* F segregated at the Σ5 (210)[001] symmetric tilt grain boundary in fcc Ir, most stable site, one solute atom per 0.83 nm²: r2SCAN meta-GGA shortest F-Ir distance from the solute 2.07 Å, Bader charge of the F solute -0.68 e, Voronoi volume of the F solute 15.6 Å³